First-principles data

At the r2SCAN+rVV10 with HSE06 band edges level, trigonal GeO$_{2}$(10$\bar{1}$0) on orthorhombic MgB$_{7}$(011) shows a valence band offset ΔE$_{v}$ (positive if lower in MgB$_{7}$) of -3.50 eV and a conduction band offset ΔE$_{c}$ (positive if lower in MgB$_{7}$) of -0.219 eV.
At the r2SCAN+rVV10 with HSE06 band edges level, cubic SrSe(100) on cubic PbTe(100) shows a valence band offset ΔE$_{v}$ (positive if lower in PbTe) of -1.25 eV and a conduction band offset ΔE$_{c}$ (positive if lower in PbTe) of 1.31 eV.
According to r2SCAN+rVV10 with HSE06 band edges, Fm-3m NaF(100) on P4/mmm K2PdCl4(001) has a valence band offset ΔE$_{v}$ (positive if lower in K$_{2}$PdCl$_{4}$) of -2.30 eV and a conduction band offset ΔE$_{c}$ (positive if lower in K$_{2}$PdCl$_{4}$) of 3.49 eV.
According to r2SCAN+rVV10 with HSE06 band edges, cubic PbF$_{2}$(111) on cubic Cs$_{2}$TeCl$_{6}$(111) has a valence band offset ΔE$_{v}$ (positive if lower in Cs$_{2}$TeCl$_{6}$) of -0.673 eV and a conduction band offset ΔE$_{c}$ (positive if lower in Cs$_{2}$TeCl$_{6}$) of 1.57 eV.
According to r2SCAN+rVV10 with HSE06 band edges, cubic LiCl(100) on HfO$_{2}$(001) [Pbca], coincidence cell 2 has a valence band offset ΔE$_{v}$ (positive if lower in HfO$_{2}$) of 0.0159 eV and a conduction band offset ΔE$_{c}$ (positive if lower in HfO$_{2}$) of 1.90 eV.
According to r2SCAN+rVV10 with HSE06 band edges, Pm-3m BaSnO3(100) on Fm-3m CaO(100) has a valence band offset ΔE$_{v}$ (positive if lower in CaO) of -0.674 eV and a conduction band offset ΔE$_{c}$ (positive if lower in CaO) of -3.40 eV.
At the r2SCAN+rVV10 with HSE06 band edges level, cubic GaP(110) on monoclinic Cu$_{2}$SnS$_{3}$(010) shows a valence band offset ΔE$_{v}$ (positive if lower in Cu$_{2}$SnS$_{3}$) of -0.500 eV and a conduction band offset ΔE$_{c}$ (positive if lower in Cu$_{2}$SnS$_{3}$) of 1.11 eV.
At the r2SCAN+rVV10 with HSE06 band edges level, cubic CaS(100) on orthorhombic PbZrO$_{3}$(001) shows a valence band offset ΔE$_{v}$ (positive if lower in PbZrO$_{3}$) of 0.609 eV and a conduction band offset ΔE$_{c}$ (positive if lower in PbZrO$_{3}$) of 0.471 eV.
According to r2SCAN+rVV10 with HSE06 band edges, rhombohedral Al$_{2}$O$_{3}$(01$\bar{1}$2) on monoclinic MnPS$_{3}$(001) has a valence band offset ΔE$_{v}$ (positive if lower in MnPS$_{3}$) of -1.33 eV and a conduction band offset ΔE$_{c}$ (positive if lower in MnPS$_{3}$) of 3.88 eV.
According to r2SCAN+rVV10 with HSE06 band edges, orthorhombic YAlO$_{3}$(100) on rhombohedral MgTiO$_{3}$(10$\bar{1}$4) has a valence band offset ΔE$_{v}$ (positive if lower in MgTiO$_{3}$) of 0.585 eV and a conduction band offset ΔE$_{c}$ (positive if lower in MgTiO$_{3}$) of 2.67 eV.
According to r2SCAN+rVV10 with HSE06 band edges, Fd-3m Ge(110) on F-43m SiGe(110) has a valence band offset ΔE$_{v}$ (positive if lower in SiGe) of 0.455 eV and a conduction band offset ΔE$_{c}$ (positive if lower in SiGe) of 0.118 eV.
According to r2SCAN+rVV10 with HSE06 band edges, I41/amd YPO4(100) on Cmcm BaZnOS(110) has a valence band offset ΔE$_{v}$ (positive if lower in BaZnOS) of -2.82 eV and a conduction band offset ΔE$_{c}$ (positive if lower in BaZnOS) of 1.67 eV.
Experimentally, the interface of InN with ZnO has a valence band offset of 0.82 eV (in size, (0001) face, photoemission) and a conduction band offset of 1.85 eV (in size, (0001) face, photoemission). According to r2SCAN+rVV10 with HSE06 band edges, hexagonal InN(10$\bar{1}$0) on hexagonal ZnO(11$\bar{2}$0) has a valence band offset ΔE$_{v}$ (positive if lower in ZnO) of 0.949 eV and a conduction band offset ΔE$_{c}$ (positive if lower in ZnO) of -0.888 eV.
At the r2SCAN+rVV10 with HSE06 band edges level, Fm-3m Ar(100) on R-3c InBO3(10-14) shows a valence band offset ΔE$_{v}$ (positive if lower in InBO$_{3}$) of -2.81 eV and a conduction band offset ΔE$_{c}$ (positive if lower in InBO$_{3}$) of 2.84 eV.
According to r2SCAN+rVV10 with HSE06 band edges, P-3m1 MgO2H2(0001) on F-43m CdS(111)A has a valence band offset ΔE$_{v}$ (positive if lower in CdS) of -1.48 eV and a conduction band offset ΔE$_{c}$ (positive if lower in CdS) of 2.96 eV.
At the r2SCAN+rVV10 with HSE06 band edges level, hexagonal MoTe$_{2}$(0001) on rhombohedral Al$_{2}$O$_{3}$(0001) shows a valence band offset ΔE$_{v}$ (positive if lower in Al$_{2}$O$_{3}$) of 2.04 eV and a conduction band offset ΔE$_{c}$ (positive if lower in Al$_{2}$O$_{3}$) of -4.95 eV.
According to r2SCAN+rVV10 with HSE06 band edges, tetragonal ZrO$_{2}$(001) on tetragonal Zr$_{3}$GeO$_{8}$(001) has a valence band offset ΔE$_{v}$ (positive if lower in Zr$_{3}$GeO$_{8}$) of -0.0153 eV and a conduction band offset ΔE$_{c}$ (positive if lower in Zr$_{3}$GeO$_{8}$) of -0.0382 eV.
At the r2SCAN+rVV10 with HSE06 band edges level, cubic KCl(100) on tetragonal HgI$_{2}$(001), coincidence cell 2 shows a valence band offset ΔE$_{v}$ (positive if lower in HgI$_{2}$) of -0.954 eV and a conduction band offset ΔE$_{c}$ (positive if lower in HgI$_{2}$) of 3.87 eV.
According to r2SCAN+rVV10 with HSE06 band edges, Fm-3m NaBr(100) on I-42d AgGaSe2(110), fit 2 has a valence band offset ΔE$_{v}$ (positive if lower in AgGaSe$_{2}$) of -1.81 eV and a conduction band offset ΔE$_{c}$ (positive if lower in AgGaSe$_{2}$) of 2.13 eV.
At the r2SCAN+rVV10 with HSE06 band edges level, cubic NaCl(110) on SiO$_{2}$(100) [P4$_{1}$2$_{1}$2], coincidence cell 2 shows a valence band offset ΔE$_{v}$ (positive if lower in SiO$_{2}$) of 1.19 eV and a conduction band offset ΔE$_{c}$ (positive if lower in SiO$_{2}$) of 0.316 eV.
At the r2SCAN+rVV10 with HSE06 band edges level, F-43m GaSb(110) on P63/mmc MoTe2(0001) shows a valence band offset ΔE$_{v}$ (positive if lower in MoTe$_{2}$) of 0.518 eV and a conduction band offset ΔE$_{c}$ (positive if lower in MoTe$_{2}$) of -0.0764 eV.
At the r2SCAN+rVV10 with HSE06 band edges level, cubic Xe(100) on cubic CdTe(100) shows a valence band offset ΔE$_{v}$ (positive if lower in CdTe) of -2.78 eV and a conduction band offset ΔE$_{c}$ (positive if lower in CdTe) of 2.90 eV.
At the r2SCAN+rVV10 with HSE06 band edges level, Pnma Sn2S3(101) on F-43m AlP(110) shows a valence band offset ΔE$_{v}$ (positive if lower in AlP) of 0.935 eV and a conduction band offset ΔE$_{c}$ (positive if lower in AlP) of -0.106 eV.
At the r2SCAN+rVV10 with HSE06 band edges level, cubic NaF(100) on cubic Ar(100) shows a valence band offset ΔE$_{v}$ (positive if lower in Ar) of 2.63 eV and a conduction band offset ΔE$_{c}$ (positive if lower in Ar) of 1.05 eV.